## α-quartz SiO$_2$ (space group P3$_2$21), gallium–copper defect pair ($\mathrm{Ga_{Si}}$–$\mathrm{Cu_{i}}$), charge +1, spin 1/2, about C1 symmetry, nucleus: O with 2 Si at 1.68 Å and 1 Cu at 1.93 Å, 1.93 Å from the atom with the most spin
PBEsol on HSE06 geometries results
isotropic ¹⁷O hyperfine coupling a: -22.3 MHz
axial ¹⁷O hyperfine coupling b (A∥ = a + 2b): -8.51 MHz
quadrupole coupling eQVzz/h of ¹⁷O: 5.17 MHz
net spin on the atom (in its Voronoi cell): 0.048 electrons

## (111) surface of silicon with one H atop every top-layer Si atom, etch step (*Si)SiBr3 + Br(g) → *Si• + SiBr4(g) (Br• breaking the last Si-Si back bond; once the site has reacted with 2 HBr), 1.15 nm² cell
rev-vdW-DF2//r2SCAN+rVV10 results
remark: r2SCAN+rVV10 missed its lab check on barriers; semilocal DFT tends to lower or remove radicals' barriers; the path was followed in a higher electronic state
activation barrier (from the adsorbed state): 0.47 eV

## rutile TiO2 with 1 Sc for Ti and 1 Cl for O in 16 formula units, lowest arrangement found, stress-free, space group Cm, the ideal rutile cell's axes a ≤ b
r2SCAN+rVV10 results
remark: not checked against measurements; the rutile cell can't hold a distortion that may lower it; the cell is polar, so this may be a frozen ferroelectric's response; undoped rutile TiO2 comes out much too soft; includes local shifts around the defects
ionic polarization from formal charges: 19.0 μC/cm²

## amorphous In-Ga-Zn-O (In:Ga:Zn = 1:3:2), In atom (bonded to 5 O; 3.11 Å from the defect) at interstitial H (charge +1; as a hydroxyl; nearest metals Zn at 2.3 Å, In at 2.6 Å, Ga at 2.8 Å, Zn at 2.9 Å and Ga at 2.9 Å)
DFT (r2SCAN) results
remark: not checked against measurements; a learned potential made the glass; includes a lasting rearrangement of the glass; without the cell's charged background, about 0.2 eV higher per unit of positive charge; with the core hole its sign may differ
initial-state In 1s binding-energy shift (relative to its element's mean in the defect-free film): 0.24 eV
initial-state In 1s binding-energy shift (relative to the same atom without the defect): -0.01 eV

## gaseous AsMe2(SMe), name: (methanethiolato)dimethylarsine
binary-encounter-Bethe (BEB) theory on Hartree-Fock orbitals with an ωB97M-V threshold results
remark: this method missed its lab check
peak total electron-impact ionization cross section: 16.7 Å²

## MgO (space group Fm-3m), Pb on Mg's site, charge +1, spin 1/2, about Oh symmetry, nucleus: Mg with 6 O at 2.03 to 2.11 Å, 4.27 Å from the atom with the most spin, mean of 6 alike
hybrid DFT (HSE06) results
remark: the isotropic part lacks core polarization
principal ²⁵Mg hyperfine value (smallest in size): -3.38 MHz
principal ²⁵Mg hyperfine value (middle in size): -3.38 MHz
principal ²⁵Mg hyperfine value (largest in size): -4.56 MHz

## hydroxylated m-HfO$_2$($\bar{1}$11) (2.3 terminal OH and 2.3 μ-OH per nm²), band of the bend of OH bonded to two Hf (the 4th highest in wavenumber of 5 such; one mode per cell) at the reacting site before the step O-H* + RuCp2 → O-Ru(C5H5)* + CpH, 1.3 nm² cell
DFT (PBEsol) results
remark: such values missed their lab check in r2SCAN+rVV10
harmonic wavenumber: 704 cm-1

## atomic H on PtSi(011), Si termination, axis convention b < a < c, precovered by 5.1 F per nm², 1.58 nm² cell
rev-vdW-DF2 results
shortest bond from adsorbate H to surface Pt: 1.62 Å

## NiSi (space group Pnma), carbon at an interstitial site ($\mathrm{C_{i}}$), most stable site, C next to 3 Si and 3 Ni, C taken from diamond
DFT (r2SCAN) results
remark: not checked against measurements
solution energy (without zero-point energy): 3.14 eV

## Si$_2$H$_6$_ad on the CoSi(100) facet terminated by both Co and Si and already bearing Cl adatoms at an areal density of 8.5 nm⁻², 1.17 nm² cell
rev-vdW-DF2 results
remark: this method missed its lab check on clean surfaces; the surface itself rearranges; it may split as it lands; an adsorbed state may be short-lived; it binds differently on the clean surface
change in adsorption energy from the clean surface (positive if weaker): 1.96 eV

## Ge–Ge bond scission by HF$_2$⁻ in water for the germanium model cluster Ge(OH)F$_2$–GeH$_3$, 3 further explicit waters, etchant at 1 mol/L, associative path
LC-ωPBE-D3(BJ)/SMD//B3LYP-D4 results
remark: this method missed its lab check; B3LYP-D4 and ωB97M-V disagree, so the saddle may be misplaced; ωB97M-V's barriers for Ge and SiGe are far above those from measured etch rates
Gibbs energy barrier at 25 °C (largest rise from the reactants or any minimum reached first): 158.4 kJ/mol
log10 of the Eyring rate per bond in s⁻¹ (25 °C, 1 mol/L of etchant): -14.9

## freestanding (111)-oriented monoclinic HfO$_2$ (P21/c) thin film with a thickness of 6 cation layers, bare, doped with 1 Si for Hf per 49 Å² cell, dopants in the second cation layer
LDA on r2SCAN+rVV10 geometries results
remark: the same calculation in r2SCAN+rVV10 missed its lab check
segregation energy from the film's middle (negative if favorable): -0.493 eV per Si

## amorphous-phase Ni$_{30}$Al$_{45}$N$_{25}$, melt-quenched
DFT (PBEsol) results
remark: its elements have begun to separate, so it may depend on the cell's size; not fully relaxed; a learned potential made the glass
typical distance from N to the nearest N: 2.77 Å
typical distance from N to the nearest Ni: 3.04 Å
typical distance from N to the nearest Al: 1.87 Å
typical distance from Ni to the nearest Ni: 2.39 Å
typical distance from Ni to the nearest Al: 2.36 Å
typical distance from Al to the nearest Al: 2.70 Å

## an extra Ti atom in amorphous Si3N4, charge +2, Fermi level at mid-gap, mean over cells' lowest sites
HSE06 on r2SCAN geometries results
remark: not checked against measurements; a learned potential made the glass; the guest binds to a flaw of the glass in some cells; charge or spin leaves the guest in some cells; this method may prefer other sites
solution energy (against a free Ti atom): -4.40 eV

## the reaction Ir(CH2CHCH2)3* → Ir(CH2CHCH2)2(CH2CHCH)* + H* on Ir(211) precovered with 7.7 O per nm², 1.82 nm² cell
rev-vdW-DF2 results
remark: this method missed its lab check on clean surfaces' barriers; it binds differently on the clean surface
energy of the transition state less that on the clean surface, both relative to the gas: 3.87 eV

## reaction Al(C2H5)2(MeCp)* → Al(C2H5)2* + (MeCp)* on Al-terminated D023-ZrAl3(110)
rev-vdW-DF2 results
remark: this method missed its lab check; a reactant or product has no intact minimum
activation barrier from the adsorbed reactant: 0.24 eV
energy of the transition state relative to the gas-phase reactant: -0.97 eV

## unmodified copper (110), ordered monolayer of the phosphonic acid C12H27O3P (R-PO(OH)2 → RPO3H* + ½ H2, R = dodecyl), 3.72 molecules per nm², 1 per cell
rev-vdW-DF2 results
remark: this kind of calculation missed its lab check; such tilts were far too large
tilt of the tails from the surface normal: 50 degrees

## O penetration into Ti$_5$Si$_3$(0001) (Si/Ti termination), the most weakly bound atom of an adsorbed layer of 4.2 O atoms/nm² (2 per cell), with the others left on the surface, from its most stable site up to 2.15 Å deep to that 2.15 to 4.3 Å deep
RPBE + harmonic transition-state theory on rescaled rev-vdW-DF2 geometries and vibrations results
remark: not checked against measurements
log10 of the rate constant in s⁻¹ (200 °C): -7.0
log10 of the rate constant in s⁻¹ (300 °C): -3.5
log10 of the rate constant in s⁻¹ (400 °C): -1.1

## hydrogen transfer from CH$_2$CCHCCH* to the Sc/Si-terminated ScSi(010) surface (c < a < b axis convention) to give CH$_2$CCHCC* and H*
rev-vdW-DF2 results
C-H distance in the transition state (breaking bond): 1.78 Å
magnitude of the transition state's imaginary frequency (rigid slab): 831 cm-1
net Bader charge on the adsorbate in the transition state: -2.51 e
zero-point correction to the forward barrier: -0.19 eV

## w-Al$_{0.67}$Sc$_{0.33}$N(0001) capacitor (Pt(111) electrodes, shorted, V = 0), 8 cation planes thick, ordered alloy with zigzag chains of the rarer cation, fcc Pt strained to fit the film, abrupt single-domain model, polarized from bottom to top, with one N vacancy in the layer of cation plane 6 from the bottom, one per 55 Å², neutral cell, planes counted from the interface that the polarization points away from
r2SCAN+rVV10 results
remark: not checked against measurements
mean cation Bader charge in cation plane 1: 2.23 e
mean cation Bader charge in cation plane 2: 2.23 e
mean cation Bader charge in cation plane 3: 2.23 e
mean cation Bader charge in cation plane 4: 2.23 e
mean cation Bader charge in cation plane 5: 2.22 e
mean cation Bader charge in cation plane 6: 1.99 e

## gas-phase conversion of SiF$_4$ to SiF$_3$N(CH$_3$)$_2$ via protonolysis by HN(CH$_3$)$_2$ with release of HF
transition-state theory with Eckart tunneling on r2SCAN-D4//ωB97X-D3(BJ) results
remark: the same calculation in ωB97M-V missed its lab check on rates
log10 of the rate constant in cm³ molecule⁻¹ s⁻¹ (100 °C, high-pressure limit): -25.0
log10 of the rate constant in cm³ molecule⁻¹ s⁻¹ (200 °C, high-pressure limit): -22.7
log10 of the rate constant in cm³ molecule⁻¹ s⁻¹ (300 °C, high-pressure limit): -21.1
log10 of the rate constant in cm³ molecule⁻¹ s⁻¹ (400 °C, high-pressure limit): -20.0

## La replacing Si near the interface of a SiO$_2$ overlayer on Si$_3$N$_4$, 1.8 Å into the amorphous SiO2 from interface 2, at a site bonded to 1 N + 3 O
hybrid DFT (HSE06) results
remark: one site in one model; this method missed its lab check
transition level above valence band of amorphous Si3N4 (0/-1): 0.41 eV
transition level below conduction band of amorphous Si3N4 (0/-1): 4.03 eV
transition level above valence band of amorphous SiO2 (0/-1): 2.75 eV
transition level below conduction band of amorphous SiO2 (0/-1): 4.72 eV

## free-standing Hf$_{0.5}$Zr$_{0.5}$O$_2$ slab (parent phase: polar orthorhombic Pca21, orientation: (010), cation layers: 6), polar axis c, Hf and Zr in alternate planes, with 3 H2O taken up on each face per 27 Å² cell
r2SCAN+rVV10 results
remark: not checked against measurements; some molecules are loosely bound and turn easily; sensitive to the arrangement of H; the k-mesh can miss a band edge
ionisation energy (face with the higher vacuum level): 6.47 eV
ionisation energy (face with the lower vacuum level): 6.41 eV
electron affinity (face with the higher vacuum level): 1.85 eV
electron affinity (face with the lower vacuum level): 1.79 eV

## amorphous In-Ga-Zn-O (In:Ga:Zn = 1:1:2), Zn atom (bonded to 4 O; 3.92 Å from the defect) at an O vacancy (charge +2; the missing O was bonded to 1 In, 1 Ga and 1 Zn; nearest metals In at 2.2 Å, Ga at 2.3 Å, Zn at 2.4 Å, Zn at 3.2 Å and Zn at 3.3 Å)
DFT (r2SCAN) results
remark: such values missed their lab check; a learned potential made the glass
quadrupole coupling C_Q of ⁶⁷Zn: 8.1 MHz
field-gradient asymmetry η: 0.62